K2 Na1 O8 V1 (#121) was studied in r²SCAN+D3(BJ), where its cell volume per atom equals 13 Å³/atom.
Within DFT-LDA, Ge3 Pb1 Si6 (#44) is found to have a min. optical phonon freq. at Γ (imag. as negative) of 44.50 cm^-1.
Within r²SCAN, Cd1 O1 (#87) is found to have a min. optical phonon freq. at Γ (imag. as negative) of 34.16 cm^-1.
Within HSE06+BSE, Y3ScO6 (R-3) is found to have a refractive index n at 589 nm with electron-hole interaction of 2.060.
Within SevenNet-l3i5 (machine-learned potential), Cu1 Ge1 Zn2 (#194) is found to have a formation enthalpy of 0.1 eV per atom.
Within r²SCAN, CaSnS2 (P4/nmm) (started as Pmn21) is found to have a cell volume per atom of 24 Å³/atom.
Hg1 Sc8 Zn1 Zr2 (#139) (+1% uniaxial deformation along [110]) was studied in HSE12s, where its density of states within about 0.4 eV of the Fermi energy equals 1.025 states/eV per atom, its elastic strain energy equals 0.582 meV atom⁻¹ and its uniaxial tensile stress (negative in compression) equals 0.848 GPa.
Within r²SCAN, Mn1 O6 Sr2 Te1 (#87) (remark: not the ground state) is found to have a highest spin moment of any atom of 4.309 μ_B.
Within GGA-PBEsol, As1 Ti1 Zr1 (#139) is found to have a cell volume per atom of 17 Å³/atom.
Y3Ru2Au (P4/mmm) was studied in HSE, where its density of states within about 0.4 eV of the Fermi energy equals 0.379 states/eV per atom.
Ga1 In1 Pd2 (#123) was studied in HISS, where its C13 equals 124.8 GPa, its C33 equals 182.5 GPa, its C44 equals 59.07 GPa, its νH equals 0.364, its longitudinal wave speed cL in a polycrystal equals 4.411 km s⁻¹ and its transverse acoustic velocity vT in polycrystalline form equals 2.040 km s⁻¹.
Within HISS, Co1 O8 S2 Sr1 (#12) (using the BaCoS2O8 cell parameters) is found to have a min. optical phonon freq. at Γ (imag. as negative) of -29.43 cm^-1.
Cd1 Hg2 S1 Te3 Zn1 (#38) ((001)-plane biaxial strain: -1.6%) was studied in Stillinger-Weber (force field), where its cell volume per atom equals 30 Å³/atom.
Mo1 Ru2 Ti3 (#123) was studied in r²SCAN+rVV10, where its cell volume per atom equals 15 Å³/atom.
Ag7 Sn1 (#225) ((111)-plane biaxial strain: +1.5%) was studied in HSE, where its min. optical phonon freq. at Γ (imag. as negative) equals 57.73 cm^-1.
Within HSE, Al3 Pt1 Ta2 (#156) is found to have a formation enthalpy of -0.3 eV per atom.